Simulation summary

We ran GGA-PBEsol on ReGa₂ (space group P6₃/mmc) and found that its resistivity times mean free path, ρλ (along c) is 20.22 10⁻¹⁶ Ω m².
When Sc₂BC₂ (space group I4/mmm) is calculated with GGA-PBEsol, the resistivity times mean free path, ρλ (along c) is 10.12 10⁻¹⁶ Ω m².
We ran r²SCAN on rock-salt zirconium carbide (space group Fm-3m) (biaxially strained by +3% in the (001) plane, cell otherwise fixed) and found that its resistivity times mean free path, ρλ (along c) is 33.94 10⁻¹⁶ Ω m², its energy relative to the unstrained cell is 38.65 meV/atom and its mean in-plane stress, positive in tension is 14.56 GPa.
We ran GGA-PBEsol on Zr₂Mo₂CN (space group I-4m2) (lattice fixed to that of Ti₂Mo₂CN) and found that its resistivity times mean free path, ρλ (along c) is 14.61 10⁻¹⁶ Ω m².
We ran GGA-PBEsol on kotulskite (palladium monotelluride) and found that its resistivity times mean free path, ρλ (along c) is 6.753 10⁻¹⁶ Ω m².
When W₂Si₃ (space group I4/mmm) (lattice fixed to that of W₂Al₃) is calculated with GGA-PBEsol, the resistivity times mean free path, ρλ (along c) is 9.911 10⁻¹⁶ Ω m².
We ran GGA-PBEsol on B1 hafnium carbide (biaxial ε∥ = -1%, (001) plane) and found that its resistivity times mean free path, ρλ (along c) is 26.91 10⁻¹⁶ Ω m², its energy relative to the unstrained cell is 4.707 meV/atom and its mean in-plane stress, positive in tension is -6.352 GPa.
When LaAl₂As₂ (space group P-3m1) is calculated with r²SCAN, the resistivity times mean free path, ρλ (along c) is 17.59 10⁻¹⁶ Ω m².
When epsilon-Ti2N (space group P42/mnm) is calculated with GGA-PBEsol, the resistivity times mean free path, ρλ (along c) is 7.423 10⁻¹⁶ Ω m².
When LaAl₂Ge₂ (space group P-3m1) (uniaxial [0001] strain of -1%) is calculated with GGA-PBEsol, the resistivity times mean free path, ρλ (along c) is 63.30 10⁻¹⁶ Ω m², the energy relative to the unstrained cell is 0.501 meV/atom and the uniaxial stress, positive in tension is -0.869 GPa.
We ran GGA-PBEsol on Ta₂W₃ (space group R-3m) and found that its resistivity times mean free path, ρλ (along c) is 12.09 10⁻¹⁶ Ω m².
We ran GGA-PBEsol on alpha-ThSi2-type lanthanum disilicide (space group I4₁/amd) (lattice fixed to that of SrSi₂) and found that its resistivity times mean free path, ρλ (along c) is 14.70 10⁻¹⁶ Ω m².
We ran r²SCAN on HfNbC₂ (space group P-6m2) and found that its resistivity times mean free path, ρλ (along c) is 19.10 10⁻¹⁶ Ω m².
We ran GGA-PBEsol on RhPtAgAl3 (space group P4mm) (on the lattice of RhPtNiAl3) and found that its resistivity times mean free path, ρλ (along c) is 16.43 10⁻¹⁶ Ω m².
We ran GGA-PBEsol on Ta2VCN2 (space group P3m1) (remark: doubtful) and found that its resistivity times mean free path, ρλ (along c) is 112.8 10⁻¹⁶ Ω m².
When Be (space group P63/mmc) (+2.4% uniaxial strain along [0001], other dimensions held) is calculated with DFT-LDA, the resistivity times mean free path, ρλ (along c) is 29.26 10⁻¹⁶ Ω m².